DFT results

Crystal & Symmetry & System & Method & Remark & Result \\
\hline
W & Pm$\bar{3}$n & A15 phase, pure shear stress on the (011) plane in the [100] direction & r2SCAN meta-GGA & - & shear stress (true) at 1.4% applied shear strain 1.51 GPa; shear stress (true) at 3.5% applied shear strain 3.77 GPa; shear stress (true) at 7% applied shear strain 7.43 GPa; shear stress (true) at 10.5% applied shear strain 11.0 GPa; shear stress (true) at 14% applied shear strain 14.5 GPa; shear stress (true) at 17.5% applied shear strain 17.6 GPa \\
IrCl/IrSi(011) (b < a < c setting, Si-terminated) with 2.5 Cl/nm² preadsorbed & - & surface cell area 1.57 nm² & RPBE//rev-vdW-DF2 & the same calculation in rev-vdW-DF2 missed its lab check on clean surfaces & ΔE$_{f}$ (vs. Ir(s), HCl(g), H$_{2}$(g)) 0.03 eV; adsorption energy relative to that on the clean surface (positive = destabilized) 0.03 eV \\
sulfur on the oxygen site near the a-HfO$_{2}$/1L-WS$_{2}$ interface & - & interface 1, depth 3.0 Å into a-HfO$_{2}$, 3 hafnium neighbors & HISS & one site in one model; shallow levels aren't counted; includes a wider rearrangement of the stack; a more oxidized form may be more stable & thermodynamically stable charge state for a Fermi energy at the VBM of single-layer WS$_{2}$ 4 e; equilibrium charge state (E$_{F}$ at the 1L-WS$_{2}$ CBM) 0.00 e \\
β-Si$_{3}$N$_{4}$ & - & C dopant on a Si site complexed with a Ti dopant on a Si site, spin state with total moment 1 μB for defect charge -1 and 0 μB for defect charge -2, metastable form of the defect at charge -2 & DD-r²SCAN + one-dimensional multiphonon theory with HSE06 coupling & it has rearranged away from the named sites; a lower electronic state was found; one vibration describes it poorly; from an extrapolated curve; such values missed their lab check badly, and real capture can be far faster & σ$_{n}$(T = 300 K) for direct multiphonon capture of an electron at a defect of charge -1 1.1e-17 cm² \\